DFT results

According to HSE06 ΔSCF on r2SCAN geometries, a Ga atom (with a share of the trapped electrons; neighbours O at 1.84, 1.89 and 1.99 Å; nearest metal In at 2.81 Å; 1.64 Å from the defect) at an O vacancy (charge 0; the missing O was bonded to 2 In and 1 Ga; nearest metals Ga at 1.6 Å, In at 1.8 Å, In at 2.4 Å, Ga at 3.3 Å and Zn at 3.4 Å) in amorphous InGaZnO4 cooled from the melt at 3 K/ps (remark: not checked against measurements; a learned potential made the glass) has a Ga 2p XPS binding energy shift vs. the mean over Ga atoms in the defect-free film of -0.49 eV.